Simulation summary

compound & space group & case & functional & remark & result \\
\hline
B$_3$N$_2$As & R32 & (0001) biaxial strain, ε$_∥$ = -2.25%, ε$_⊥$ = 0 & rVV10 & - & strain energy 16.21 meV/atom; mean in-plane stress σ$_∥$ (positive = tensile) -9.107 GPa \\
CH4 & I-43m & at 0.5 GPa & LDA & doubtful: the pseudopotential, basis or grid may have caused an error & wavenumber of the lowest-lying optical phonon at the Brillouin zone centre (negative if imaginary) 240.2 cm^-1 \\
ordered HgS$_{0.2}$Se$_{0.2}$Te$_{0.6}$ & R3m & (0001) biaxial strain, ε$_∥$ = +1.6%, ε$_⊥$ = 0 & r²SCAN & - & calculated bandgap 0.00 eV \\
iridium (Ir) & - & strained +3% in shear between [110] and [001] & PBEsol+SOC & - & density of states within about 0.2 eV of the Fermi energy 0.931 states/eV per atom; ⟨v$_F$⟩ 7.303 10⁵ m/s; strain energy 11.47 meV/atom; τ$_{shear}$ 8.611 GPa \\